Computed values

Q: What does PBE0-D3(BJ)//ωB97X-D3(BJ) give for the gas-phase dissociative ionization e⁻ + GaH3(PMe3) → GaH3 + PMe3⁺ + 2 e⁻ (remark: not checked against measurements)?
A: The thermodynamic threshold energy at 0 K is 8.69 eV.

Q: What does PBEsol give for C_i at the fcc Cu asymmetric Σ75 (3 $\bar{4}$ 0)/(2 $\bar{1}$1 10) GB (52.2° misorientation) (number 1 of 70 candidate sites, most stable first, ranked by a machine-learned force field, solute areal density 1.04 nm⁻²) (remark: not checked against measurements)?
A: The impurity segregation energy from the most stable site in the copper bulk (negative if the impurity is bound) is -1.06 eV.